Computed values

## PbCd3Se2S2 (space group Pmm2)
DFT-HSE06 results
volume: 29.6 A^3/atom

## CsPbI3 (caesium lead iodide) (space group Cmcm, #63), Vac_Pb⁰, periodic cell with 30 atoms
r²SCAN+rVV10 results
remark: doubtful: the moment doesn't fit the electron count, so bands are partly filled on this k-mesh
total spin moment per cell: 1.032 μB
maximum spin magnetic moment on a single atom: 0.262 μB

## In3Ga2Te5 (space group C2/m), Sb substituting for In (site 1 of 2), 11.1% Sb
DFT-r2SCAN results
cell length a: 14.27 Å
cell parameter along the b axis: 4.320 Å
unit-cell parameter c: 10.59 Å
mean distance between the dopant and its 6 nearest neighbours: 3.091 Å
change in average atomic volume: 0.571 %

## chalcopyrite magnesium silicon diphosphide, Ni_Si, substitution level 1/16
DSH results
remark: doubtful
theoretical largest spacing between adjacent energy levels near the Fermi level: 1.061 eV
experimental value: undoped MgSiP2 (chalcopyrite, I-42d): band gap 2.03 eV (298 K, pseudodirect, E perpendicular to c, photoconductivity)

## MnFe2Ge, (110)-oriented slab, around 8 Å in thickness
AM05 results
net magnetization: 1.64 μB/atom

## InAlS3 (space group Cmc21, #36), two-dimensional structure, thickness of 3 layers
TM results
E_vac − E_VBM: 6.90 eV

## (001)-oriented IrAsTe surface (space group P21/c, #14), d_slab = 12.4 Å
DFT-r2SCAN results
electron affinity (EA): 4.57 eV

## TiMo3S2Se6 (space group P3m1, #156), Cr_Mo (site 2 of 3), substitution level 1/12
r²SCAN+rVV10 results
cell length a: 3.305 Å
unit-cell parameter c: 25.65 Å
mean distance between the dopant and its 6 nearest neighbours: 2.453 Å
change in average atomic volume: -0.450 %

## Ti4NiZn (space group P4/mmm, #123)
SevenNet-0 (machine-learned potential) results
remark: doubtful: it relaxed to a cell whose proportions differ from the given one's by over 8%
ΔEf: -0.27 eV/atom

## CoPdSi4 (space group R-3m), neutral Si-on-Co antisite, 24-atom cell, from the pure elements
DFT-r2SCAN results
E_f: 3.78 eV

## Co5IrPd6 (space group Cm), far pair
DFT-HSE06 results
remark: doubtful: the cells may be in different spin or electronic states, so their differences needn't come from the stated change
density of states within about 0.4 eV of the Fermi energy: 0.389 states/eV per atom
spin polarization around the Fermi energy: -38.65 %
total spin moment per cell: 27.61 μB
maximum spin magnetic moment on a single atom: 2.438 μB

## (110)-oriented MgSc3Pd2 surface (space group P4/mmm, #123), d_slab = 11.9 Å
DFT-PBEsol results
work function Φ: 3.67 eV

## NaSbS2 (sodium metathioantimonite), (001)-oriented slab, ca. 11 Å thick, outermost sodium exchanged for thallium
optB88-vdW results
E_vac − E_VBM: 4.23 eV

## RbNa2TaSe4 (space group I-42m, #121), As_Se, substitution level 1/16
HISS results
theoretical largest spacing between adjacent energy levels near the Fermi level: 1.389 eV
theoretical HOMO-LUMO gap: 1.258 eV
total spin moment per cell: 1 μB
maximum spin magnetic moment on a single atom: 0.404 μB

## LiFeCl4 (space group I-4, #82)
DFT-r2SCAN results
volume: 26.4 A^3/atom

## (100)-oriented CaPdAgSi2 surface (space group I-4m2, #119), d_slab = 10.5 Å
DFT (LDA) results
remark: doubtful: it includes the strain energy of another functional's geometry
surface energy σ: 1.31 J/m²

## SrPbCdO2Cl2 (space group Cm, #8), I_Cl (next to 2 Cd and 2 Sr), substitution level 1/8
DFT (LDA) results
remark: doubtful: it includes the strain energy of another functional's geometry
energy of substitution: 0.99 eV

## D022 niobium trialuminide
LDA (VWN) results
density of states within about 0.4 eV of the Fermi energy: 0.183 states/eV per atom

## Ni2Si (dinickel silicide) (space group P4/nmm, #129), (100) surface, d_slab = 8.5 Å
r²SCAN+rVV10 results
work function Φ: 4.89 eV
experimental value: Ni2Si (Pnma): work function 4.94 eV

## (10-10)-oriented RbMo3Se3 surface (space group P63/m, #176), d_slab = 8.0 Å
DFT (LDA) results
remark: doubtful: it includes the strain energy of another functional's geometry
surface energy σ: 0.21 J/m²

## Sr2Bi2O5 (space group Pnma)
DFT-HSE06 results
ΔEf: -1.95 eV/atom

## (100)-oriented Hg3SeTe2 surface (space group I-4m2, #119), d_slab = 6.8 Å
rSCAN results
E_vac − E_VBM: 5.18 eV

## (100)-oriented Zr2MoGe2 surface (space group P4/mbm, #127), d_slab = 13.6 Å
DFT-r2SCAN results
surface energy σ: 2.35 J/m²

## Ba2MgAg7 (space group P-4m2, #115)
DFT-r2SCAN results
cell length a: 4.600 Å
unit-cell parameter c: 11.89 Å

## (11-20)-oriented CoPt3 surface (space group R-3m, #166), d_slab = 6.8 Å
optB88-vdW results
theoretical electronic band gap: 0.00 eV

## Ta4N5, (100) film, about 14 Å thick
HSEsol results
work function Φ: 3.00 eV

## L21 ZrAu2In, Vac_In⁰, periodic cell with 32 atoms
DFT-PBEsol results
density of states within about 0.4 eV of the Fermi energy: 0.353 states/eV per atom

## (110)-oriented TiNb4Mo5 surface (space group P4/mmm, #123), d_slab = 4.5 Å
DFT-HSE06 results
work function Φ: 4.48 eV

## Rb3CoH6 (space group Fm-3m, #225)
MACE-MPA-0 (machine-learned potential) results
longitudinal wave velocity of the polycrystalline aggregate: 3.445 km/s
vt (polycrystal): 1.887 km/s
Debye temperature ΘD from the average sound velocity: 253.8 K

## (11-20)-oriented HfCu2 surface (space group P6/mmm, #191), d_slab = 8.4 Å
HSE03 results
theoretical electronic band gap: 0.00 eV

## YGa2AlN4 (space group Pmm2)
AM05 results
remark: doubtful: it includes the strain energy of another functional's geometry
ΔEf: -0.84 eV/atom

## In2Ga5Sb7 (space group I-4m2), B substituting for Ga (site 2 of 3), 1 in 10
DFT-r2SCAN results
energy of substitution: 1.99 eV